Simulation summary

Within r²SCAN+rVV10, L10 FePt (+3% uniaxial strain along [100]) (remark: doubtful) is found to have a strain energy of 10.67 meV per atom. titanite-type CaGe2O5 [C2/c] (-1% biaxial strain in the (001) plane) was studied in DFT-PBEsol, where its strain energy equals 1.821 meV per atom and its direction-averaged in-plane stress σ$_{ip}$ (positive for tension) equals -2.589 GPa. wurtzite SiC (+0.8% biaxial strain in the (11-20) plane) was studied in GFN1-xTB (tight binding), where its strain energy equals 2.051 meV per atom and its direction-averaged in-plane stress σ$_{ip}$ (positive for tension) equals 3.615 GPa. CaSc$_2$ZrO$_6$ [R3, No. 146] (+3.6% shear strain between [11-20] and [0001]) was studied in MACE-MPA-0 (machine-learned potential), where its strain energy equals 3.395 meV per atom and its shear stress component equals 2.338 GPa. Within PET-OMat-S (machine-learned potential), CdAs$_2$ [I4$_1$22, No. 98] (-3% biaxial strain in the (110) plane) is found to have a strain energy of 12.33 meV per atom and a direction-averaged in-plane stress σ$_{ip}$ (positive for tension) of -2.552 GPa. Within DFT-r2SCAN, CdCN2 [I-42d] (+0.75% biaxial strain in the (100) plane) is found to have a strain energy of 0.332 meV per atom and a direction-averaged in-plane stress σ$_{ip}$ (positive for tension) of 0.438 GPa. Within PET-MAD-S 1.6 (machine-learned potential), Sr3V2O8 [R-3m] (-1.5% biaxial strain in the (10-10) plane) is found to have a strain energy of 3.852 meV per atom and a direction-averaged in-plane stress σ$_{ip}$ (positive for tension) of -2.943 GPa. Within DFT (LDA), KNa$_2$BiBr$_6$ [R3, No. 146] (+1.6% biaxial strain in the (0001) plane, other dimensions held) is found to have a strain energy of 2.245 meV per atom and a direction-averaged in-plane stress σ$_{ip}$ (positive for tension) of 0.691 GPa. Sb$_4$O$_2$S$_2$TeSe [Cm, No. 8] (-1% uniaxial strain along [010]) was studied in rVV10, where its strain energy equals 0.623 meV per atom and its stress along the uniaxial loading direction (positive for tension) equals -0.798 GPa. NiAs-type TiSe [P63/mmc] (+1% biaxial strain in the (11-20) plane) was studied in HISS (remark: doubtful: the reference from which the result counts may be unsound), where its strain energy equals 0.429 meV per atom. Within SOGGA, Hf$_2$ZrS$_6$ [Cm, No. 8] (-1% uniaxial strain along [100]) is found to have a strain energy of 0.638 meV per atom and a stress along the uniaxial loading direction (positive for tension) of -0.937 GPa. AlB$_3$N$_4$ [P$\bar{4}$m2, No. 115] (+3% uniaxial strain along [110]) was studied in DFT-PBEsol, where its strain energy equals 8.626 meV per atom and its stress along the uniaxial loading direction (positive for tension) equals 14.25 GPa.